At the r2SCAN+rVV10 with HSE06 band edges level, P42/mnm IrO2(110) on R-3m BaGeF6(11-20) (remark: this method failed a lab check: a barrier's change between two metals on one substrate) shows an n-type SBH of 3.09 eV and a p-type SBH of 5.46 eV.
According to r2SCAN with HSE06 band edges, GaP(110) contacted by MoSi2 (remark: this method failed a lab check: a barrier's change between two contacts on one III–V crystal; this method failed a lab check: a barrier's change between two nitrides or other such compounds on Si or Ge) has an n-type SBH of 1.13 eV and a p-type SBH of 1.11 eV.
According to r2SCAN+rVV10 with HSE06 band edges, Fd-3m LaRh2(100) on Pa-3 RuS2(100) (remark: this method failed a lab check: a barrier's change between two metals on one substrate) has an n-type SBH of 0.30 eV and a p-type SBH of 1.45 eV.
At the r2SCAN+rVV10 with HSE06 band edges level, Im-3m Mo(100) on P21 HfZrO4(001) [ferroelectric hafnia (100)] (remark: this method failed a lab check: a barrier's change between two metals on one substrate) shows an n-type SBH of 1.67 eV and a p-type SBH of 4.05 eV.